Within PBEsol, rhombohedral CaLa2Ir [R-3m] is found to have a θD from the mean sound velocity of 137.5 K.
The point defect Pb_Ag in tetragonal MgAg2SnSe4 [I-42m] (1/10 substitution) was studied in TASK, where its calculated largest energy gap near the Fermi level equals 1.001 eV and its calculated HOMO-LUMO energy gap ΔEHL equals 0.000 eV.
The point defect Cd_Ga (site 2 of 5) in tetragonal Y2PdGa7 [P-4m2] (1/28 substitution) was studied in HSE06, where its density of states within about 0.4 eV of the Fermi energy equals 0.239 states/eV per atom.
Within r²SCAN, orthorhombic Ti4Mn2Rh4Au2Al3Ga [Fmm2] is found to have an average distance from Al to its 13 nearest neighbors of 2.774 angstrom.
Measurements on bulk In2S3 (β, I41/amd) find a smallest direct gap of 2.0 eV (300 K, optical). The (10-10) surface of In2S3 [R-3c] (3.8 Å film) was studied in sX-LDA, where its calculated direct band gap equals 2.486 eV.
The (1 0 0) face of tetragonal LaCo2B2 [I4/mmm] (7.1 Å thick layer) was studied in LDA, where its workfunction equals 4.24 eV.
The (101) surface of Rh2NiAl3 [P4/mmm] (11.2 Å film) was studied in r²SCAN, where its workfunction equals 3.93 eV.
Within rMS-RPBEl, orthorhombic Ba2SrAu3In9 [Fmm2] (remark: doubtful: it includes the strain energy of another functional's geometry) is found to have a formation energy of -0.53 eV/atom.